Calculated properties

The 197Au Mössbauer spectrum of C10H18AuClCuN4O4 [C2221] was studied in r2SCAN+rVV10, where its Au quadrupole splitting equals -10.10 mm/s, its Vzz at the Au nucleus equals -95.2 ×10²¹ V/m² and its ηQ(Au) equals 0.03.